First-principles data

[r²SCAN] monoclinic Ni1 P4 V3 [Pm, no. 6]: nearest neighbours (V–P) = 2.30 Å, nearest neighbours (Ni–P) = 2.32 Å